Calculated properties

A complex of aluminum at the gallium position and a gallium vacancy defect (AlGa–VGa) in wurtzite gallium(III) nitride (P6_3mc) (charge 0, spin 3/2, about Cs symmetry, nucleus: Ga with 4 N at 1.92 to 1.96 Å, 1.92 Å from the atom with the most spin, mean of 2 alike, the lower in isotropic coupling's size of 2 such) was studied in PBEsol on HSE06 geometries (remark: the isotropic part lacks core polarization), where its ⁶⁹Ga isotropic hyperfine coupling equals -26.0 MHz and its ⁶⁹Ga anisotropic hyperfine parameter b (A∥ = a + 2b) equals -0.66 MHz.